Calculated properties

compound, system, theory, remark, result
AlN(10-10) slab with a single H adsorbed on every top-layer N and a single NH2 on every top-layer Al, "band of the rock of NH2 bonded to Hf (2 modes per cell) at the reacting site after the step N-H* + N-Hf(NH2)3* → (N)2Hf(NH2)2* + NH3 (earlier: HfCl4 binds at N-H and loses Cl as HCl, then NH3 replaces the grafted group's Cl with NH2, releasing HCl (three times)), simulation cell of 0.9 nm²", r²SCAN+rVV10, "not checked against measurements; the product may have lower forms; less sure, as it couples to atoms that were held", surface-normal component of the infrared intensity per cell 0.6 km/mol
amorphous InGaZnO4 with 6.9 OH per nm², "band of the Ga-O stretch of OH bonded to Ga (2 modes per cell) at the reacting site after the step O-GaMe2* + H2O → O-GaMe(OH)* + CH4 (earlier: GaMe3 binds at O-H and loses Me as CH4), 1.2 nm² cell", r²SCAN+rVV10, "not checked against measurements; one small patch, and a learned potential made the glass; the product may have lower forms", surface-normal component of the infrared intensity per cell 14 km/mol
OH-terminated α-Al2O3(0001) with 15.3 bridging OH nm⁻², "band of the bend of OH bonded to two Al (mixed with the Al-O stretch of OH bonded to two Al; the 3rd highest in wavenumber of 4 such; 2 modes per cell) at the reacting site after the step O-H* + Hf(MeCp)2Me(OMe) → O-Hf(MeCp)2(OMe)* + CH4, simulation cell of 1.4 nm²", PBEsol, "not checked against measurements; the product may have lower forms; less sure, as it couples to atoms that were held; rough, from few k-points", in-plane IR intensity per cell (x + y) 450 km/mol
α-cristobalite SiO2(101) with a single-silanol density of 4.9 nm⁻², "band of the O-H stretch of OH bonded to Hf and Si (one mode per cell) at the reacting site before the step Hf-O-H* + SiH(NMe2)3 → Hf-O-SiH(NMe2)2* + HNMe2 (earlier: HfCl4 binds at O-H and loses Cl as HCl, then H2O replaces the grafted group's Cl with OH, releasing HCl (three times)), simulation cell of 1.6 nm²", r²SCAN+rVV10, not checked against measurements, surface-normal component of the infrared intensity per cell 14 km/mol
bare Ru(0001), "band of the skeletal bend at N bonded to two C and Ta (mixed with the Ta-N stretch of N bonded to two C and Ta; rock of CH3 bonded to N; one mode per cell) at the reacting site after the step Ta(NMe2)5 → Ta(NMe2)4* + NMe2*, 1.0 nm² cell", PBEsol, not checked against measurements; another conformer than in r2SCAN+rVV10; the product may have lower forms, surface-normal component of the infrared intensity per cell 5.6 km/mol
β-Si3N4(0001) surface terminated with 6.0 NH2 and 6.0 NH per nm², "band of the antisymmetric Si-N stretch of N bonded to Hf and two Si (one mode per cell) at the reacting site after the step N-HfCl2(NH2)* + NH3 → N-HfCl(NH2)2* + HCl (earlier: HfCl4 binds at N-H and loses Cl as HCl, then NH3 replaces the grafted group's Cl with NH2, releasing HCl), simulation cell of 1.5 nm²", r²SCAN+rVV10, not checked against measurements; the product may have lower forms, surface-normal component of the infrared intensity per cell 61 km/mol
a-HfO2 (6.7 OH/nm²), "band of the Hf-O stretch of OH bonded to two Hf (one mode per cell) at the reacting site after the step O-H* + MoO2Cl2 → O-MoO2Cl* + HCl, simulation cell of 1.2 nm²", rev-vdW-DF2, "not checked against measurements; one small patch, and a learned potential made the glass; the product may have lower forms; less sure, as it couples to atoms that were held", surface-normal component of the infrared intensity per cell 11 km/mol
bare Ir(111), "band of the antisymmetric C-H stretch of CH3 bonded to C (2 modes per cell) at the reacting site after the step Ru(EtCp)2 → C14H17Ru* + H* (Ru(EtCp)2 dissociates at a C-H bond of an ethyl's CH3), 1.0 nm² cell", r²SCAN+rVV10, not checked against measurements; the product may have lower forms, surface-normal component of the infrared intensity per cell 6.3 km/mol
"Si (001) (2×1 phase, H-capped elsewhere)", "band of the Ge-H stretch of GeH2 bonded to two Si (the higher in wavenumber of 2 such; one mode per cell) at the reacting site before the step Cl* + H* → HCl(g) (with both atoms from the first of two neighbouring top atoms that aren't dimerised (SiH-Cl and GeH-H); each site atom also has an outer H), simulation cell of 2.4 nm²", rev-vdW-DF2, not checked against measurements, surface-normal component of the infrared intensity per cell 4.3 km/mol
"Si0.5Ge0.5(100), dimers OH-terminated on Si and H-terminated on Ge, alternating sides along the row", "band of the bend of OH bonded to Si (mixed with the Si-O stretch of OH bonded to Si; motion of the slab's own bonds; 2 modes per cell) at the reacting site after the step O-H* + MoO2Cl2 → O-MoO2Cl* + HCl, simulation cell of 1.2 nm²", PBEsol, not checked against measurements; one random arrangement of the alloy; the product may have lower forms, surface-normal component of the infrared intensity per cell 12 km/mol